Task: estimate the r2SCAN+rVV10 result for the Mg–Hf pair replacing two host Ga atoms at the 180° domain wall lying in the (10-10) plane of wurtzite (P6_3mc) GaN (zigzag 180° wall of IDB* type, supercell charge 0, defect coordinates (0.333, 0.667, 0), (-0.333, 0.333, -0.5) in the cell of the non-polar parent, A = 99 Å² per defect) (remark: not checked against measurements).
Answer: size of its energy difference between the two domains 0.022 eV